DFT results

We ran DFT (r2SCAN) on Ru_Al at the (211) twin boundary in θ-CuAl2 (2.71 solute atoms per nm²) (remark: may include another fault beside the boundary) and found that its smallest distance between an ruthenium atom and any aluminum atom is 2.49 angstrom, its smallest distance between an ruthenium atom and any copper atom is 2.75 angstrom, its Bader charge on the ruthenium solute is -2.49 e and its grain boundary expansion relative to the clean boundary, measured along the boundary normal is -0.04 angstrom.